Crystal, Space group, Case, Method, Remark, Result
Ag1 Ca1, "Cmcm, No. 63", "(100) facet, 6.2 Å film", PBE, -, surface formation energy 0.67 J/m²
o-hafnium oxide, "Pca2₁, No. 29", "(100) facet, 7.8 Å film", r2SCAN, -, avg. NN distance r_NN 1.987 angstrom; distance between the top and bottom atomic planes of the slab 7.308 angstrom; min. internuclear distance 1.954 angstrom
C1 N1 Nb2, "Imm2, No. 44", -, PET-OMat-S (machine-learned potential), -, volume 11.4 Å³ per atom
In2S3, -, sheet, HSE06, -, calculated band gap 1.89 eV
Bi1 Sb1 Te3, "R3m, No. 160", "isolated sheet, 3 layers", PBE+D3(BJ), -, avg. NN distance r_NN 3.059 angstrom; vertical height h between the lowest and highest atoms 27.65 angstrom; mean interlayer distance 10.09 angstrom
Cd1 Mg1 S4 Zn2, "P3m1, No. 156", "V_Cd[0] defect, under +1.5% of biaxial strain in the (0001) plane, 32-atom cell", r2SCAN, "doubtful: the moment doesn't fit the electron count, so bands are partly filled on this k-mesh", total spin moment m_s of the cell 1.555 μ_B; largest local spin magnetic moment μ_spin 0.203 μ_B
Si1 Sn1, "R3̄m, No. 166", -, HSE06, -, calculated max. energy gap near E_F 0.920 eV; calculated energy gap between occupied and unoccupied states 0.920 eV
YScInN3, Imm2, -, PBE, without LO-TO splitting, highest optical phonon frequency at Γ 516 cm^-1